MACE-MPA-0 (machine-learned potential) gives Co1 Cu2 Ni1 (space group P2/c, No. 13) (2/2 SL) a modulus of rigidity (Hill average) of 63.46 GPa and an aggregate Young's modulus Y (VRH) of 168.3 GPa.
PET-OMat-S (machine-learned potential) gives Cr1 N2 Zr1 (space group P4/mmm, No. 123) a modulus of rigidity (Hill average) of 125.8 GPa, an aggregate Young's modulus Y (VRH) of 312.4 GPa, an elastic stiffness coefficient c11 of 370.2 GPa, an elastic stiffness coefficient c12 of 124.1 GPa, an elastic stiffness coefficient c13 of 101.5 GPa and an elastic stiffness coefficient c33 of 421.2 GPa.
SevenNet-l3i5 (machine-learned potential) predicts that TaWMo2P4 (space group Pmm2) has a modulus of rigidity (Hill average) of 94.87 GPa, an aggregate Young's modulus Y (VRH) of 250.3 GPa, a Poisson's ratio (Voigt–Reuss–Hill average) of 0.319, a polycrystalline longitudinal sound velocity of 6.149 km s⁻¹, an isotropic aggregate VS of 3.167 km s⁻¹ and a Debye temperature from elastic constants of 428.7 K.
SevenNet-l3i5 (machine-learned potential) gives As2 In3 P1 (space group Imm2, No. 44) a modulus of rigidity (Hill average) of 24.77 GPa, an aggregate Young's modulus Y (VRH) of 63.86 GPa, a highest Gamma-point phonon wavenumber of the calculated cell of 306.6 cm-1, a Poisson's ratio (Voigt–Reuss–Hill average) of 0.289, an empirically predicted hardness HV of 3.740 GPa and a polycrystalline longitudinal sound velocity of 4.052 km s⁻¹.
PET-OMat-S (machine-learned potential) gives Ge4 Pd1 Pt3 (space group Pm, No. 6) a modulus of rigidity (Hill average) of 45.50 GPa, an aggregate Young's modulus Y (VRH) of 122.9 GPa and a highest Gamma-point phonon wavenumber of the calculated cell of 236.5 cm-1.
PET-MAD-S 1.6 (machine-learned potential) predicts that In1 Mg1 Nb6 (space group P-4m2, No. 115) (2/2 SL) has a modulus of rigidity (Hill average) of 8.65 GPa and an aggregate Young's modulus Y (VRH) of 25.39 GPa.
LDA predicts that 1T-SnSSe has a modulus of rigidity (Hill average) of 24.89 GPa, an aggregate Young's modulus Y (VRH) of 63.89 GPa, an elastic stiffness coefficient c11 of 122.3 GPa, an elastic stiffness coefficient c12 of 36.70 GPa, an elastic stiffness coefficient c13 of 31.54 GPa and an elastic stiffness coefficient c33 of 47.59 GPa.
SevenNet-0 (machine-learned potential) predicts that Co2 Mn1 Ni1 (space group P3m1, No. 156) has a modulus of rigidity (Hill average) of 82.64 GPa, an aggregate Young's modulus Y (VRH) of 222.7 GPa, an elastic stiffness coefficient c11 of 337.2 GPa, an elastic stiffness coefficient c12 of 191.6 GPa, an elastic stiffness coefficient c13 of 173.8 GPa and an elastic stiffness coefficient c33 of 446.8 GPa.
MACE-MPA-0 (machine-learned potential) predicts that Ge3 Si3 Sn2 (space group Pc, No. 7) (2/2 SL) has a modulus of rigidity (Hill average) of 31.24 GPa, an aggregate Young's modulus Y (VRH) of 80.59 GPa, a Poisson's ratio (Voigt–Reuss–Hill average) of 0.290, an empirically predicted hardness HV of 4.718 GPa, a polycrystalline longitudinal sound velocity of 4.859 km s⁻¹ and an isotropic aggregate VS of 2.644 km s⁻¹.
PET-OMAD-S (machine-learned potential) gives Mo1 Re6 W1 (space group P-6m2, No. 187) (1/1 SL) a modulus of rigidity (Hill average) of 86.04 GPa, an aggregate Young's modulus Y (VRH) of 236.5 GPa, an elastic stiffness coefficient c11 of 452.1 GPa, an elastic stiffness coefficient c12 of 285.5 GPa, an elastic stiffness coefficient c13 of 224.8 GPa and an elastic stiffness coefficient c33 of 455.0 GPa.
PET-OMAD-S (machine-learned potential) predicts that Al4 As4 Ga1 In1 P2 (space group Pmm2, No. 25) (1/1 SL) has a modulus of rigidity (Hill average) of 35.34 GPa, an aggregate Young's modulus Y (VRH) of 90.47 GPa, a Poisson's ratio (Voigt–Reuss–Hill average) of 0.280, an empirically predicted hardness HV of 5.336 GPa, a polycrystalline longitudinal sound velocity of 5.396 km s⁻¹ and an isotropic aggregate VS of 2.982 km s⁻¹.
PET-OMAD-S (machine-learned potential) predicts that C1 Nb1 S1 Ta1 (space group Imm2, No. 44) has a modulus of rigidity (Hill average) of 141.8 GPa, an aggregate Young's modulus Y (VRH) of 354.4 GPa, a highest Gamma-point phonon wavenumber of the calculated cell of 538.0 cm-1, a Poisson's ratio (Voigt–Reuss–Hill average) of 0.250, a polycrystalline longitudinal sound velocity of 6.500 km s⁻¹ and an isotropic aggregate VS of 3.754 km s⁻¹.